r2SCAN+rVV10 predicts that a surface O atom (bonded to Zn and Ga, and to Ga of the adsorbate; 0.6 Å below the adsorbate-free surface's top heavy atom) beside the adsorbed product of the step O-GaEt2* + H2O → O-GaEt(OH)* + C2H6 (earlier: GaEt3 binds at O-H and loses Et as C2H6) on amorphous InGaZnO4 with 6.9 OH per nm² (coverage 0.86 per nm²) (remark: one small patch, and a learned potential made the glass; the surface is metastable, as it has a lower form; the product may have lower forms) has a r(O-Zn) of 1.88 Å, a r(O-Ga) of 1.96 Å and a bond length between surface O and adsorbate Ga of 1.84 Å.